Computed values

CTiV (space group P3̄m1), (4+4) SL | hybrid DFT (HSE06) (remark: doubtful: it includes the strain energy of another functional's geometry) | ΔE_f -0.7 eV atom⁻¹